Computed values

formula  system  theory  remark  log10 of the ratio of the uptake rate on Ru(0001) to that on SiO2 at 150 °C  log10 of the ratio of the uptake rate on Ru(0001) to that on SiO2 at 250 °C  log10 of the ratio of the uptake rate on Ru(0001) to that on SiO2 at 350 °C
pristine Ru(0001) compared to a-SiO2 with a surface OH density of 4.1 per nm²  initial uptake of dicarbonyl(cyclopentadienyl)(ethyl)ruthenium after the inhibitor aniline (100 Pa; a layer with a one-molecule gap in each cell wherever it stays), precursor supplied at 10 Pa  transition-state theory on r2SCAN+rVV10 (no better than guessing on published processes)  this method missed its lab check on sticking probabilities; first steps on ideal surfaces, not a film's selectivity; one patch of a glass that a learned potential made; the slab has a lower form; this approach missed its lab check on selectivity; uptake on Ru(0001) may be too high; uptake on SiO2 is rough  6.3  6.1  5.9